PBEsol predicts that Zr5CN4 (Immm) has an electronic density of states near the Fermi level (within about 0.4 eV) of 0.302 states/eV per atom. PBEsol predicts that dicalcium nitride hydride (Fd-3m) has an incompressibility of 59 GPa. HSE06 predicts that Pd7Cu4Ga (P-3m1) has an electronic density of states near the Fermi level (within about 0.4 eV) of 0.286 states/eV per atom. HISS predicts that caesium tetrachloroaluminate(100) surface (Pnma) (17.5 Å thick film) has a calculated minimum direct band gap of 7.330 eV.